Computed values

According to r2SCAN, monoclinic Sc3MgO in #8 has an average Bader volume of Sc of 18.6 Å^3, an average Bader volume of Mg of 22.0 Å^3 and an average Bader volume of O of 13.0 Å^3.
According to r2SCAN+rVV10, orthorhombic La3SbAs in #62 has an average Bader volume of La of 27.3 Å^3, an average Bader volume of Sb of 42.3 Å^3 and an average Bader volume of As of 34.9 Å^3.
At the r2SCAN level, rhombohedral PtAgB in #166 shows an average Bader volume of Pt of 17.7 Å^3, an average Bader volume of Ag of 18.1 Å^3 and an average Bader volume of B of 5.7 Å^3.
According to r2SCAN+rVV10, K3YAs2S8 in C2/c has an average Bader volume of K of 21.5 Å^3, an average Bader volume of Y of 14.7 Å^3, an average Bader volume of As of 13.9 Å^3 and an average Bader volume of S of 32.6 Å^3.
At the r2SCAN+rVV10 level, orthorhombic CsCu2Cl3 in #63 shows an average Bader volume of Cs of 36.1 Å^3, an average Bader volume of Cu of 13.8 Å^3 and an average Bader volume of Cl of 28.1 Å^3.
At the r2SCAN+rVV10 level, triclinic AgAs15 in #2 shows an average Bader volume of Ag of 23.7 Å^3 and an average Bader volume of As of 24.2 Å^3.
According to r2SCAN, Sc2PdSn in P21/m has an average Bader volume of Sc of 12.2 Å^3, an average Bader volume of Pd of 27.7 Å^3 and an average Bader volume of Sn of 31.7 Å^3.
According to r2SCAN, orthorhombic CsMgPdF5 in #74 has an average Bader volume of Cs of 34.6 Å^3, an average Bader volume of Mg of 4.5 Å^3, an average Bader volume of Pd of 17.6 Å^3 and an average Bader volume of F of 14.5 Å^3.
According to r2SCAN+rVV10, Ca2GaBi2 in Cmc21 has an average Bader volume of Ca of 16.0 Å^3, an average Bader volume of Ga of 23.7 Å^3 and an average Bader volume of Bi of 46.5 Å^3.
At the r2SCAN level, orthorhombic Sr3Ag2In9 in #71 shows an average Bader volume of Sr of 20.6 Å^3, an average Bader volume of Ag of 24.5 Å^3 and an average Bader volume of In of 28.8 Å^3.
At the r2SCAN level, La2MnRh2 in Immm shows an average Bader volume of La of 22.5 Å^3, an average Bader volume of Mn of 17.6 Å^3 and an average Bader volume of Rh of 24.3 Å^3.
According to r2SCAN, rhombohedral Nb2V3Ge in #166 has an average Bader volume of Nb of 16.9 Å^3, an average Bader volume of V of 12.7 Å^3 and an average Bader volume of Ge of 18.1 Å^3.
According to r2SCAN, monoclinic Au6Ge2Sb in #12 has an average Bader volume of Au of 21.2 Å^3, an average Bader volume of Ge of 15.8 Å^3 and an average Bader volume of Sb of 20.4 Å^3.
At the r2SCAN+rVV10 level, C44H28LiN4 in P-1 shows an average Bader volume of Li of 3.4 Å^3, an average Bader volume of C of 10.8 Å^3, an average Bader volume of N of 15.2 Å^3 and an average Bader volume of H of 6.5 Å^3.
According to r2SCAN+rVV10, Ba5In2Bi6 in Pbam has an average Bader volume of Ba of 30.4 Å^3, an average Bader volume of In of 30.2 Å^3 and an average Bader volume of Bi of 51.0 Å^3.
At the r2SCAN+U level, rhombohedral BiNi2ScO6 in #146 shows an average Bader volume of Bi of 12.8 Å^3, an average Bader volume of Ni of 8.9 Å^3, an average Bader volume of Sc of 8.6 Å^3 and an average Bader volume of O of 12.4 Å^3.